Computed values

gaseous zirconium tetrachloride (ZrCl4), Zr atom (bonded to 4 Cl), isolated-molecule calculation by r2SCAN+rVV10 -> Zr–Cl bond length 2.32 Å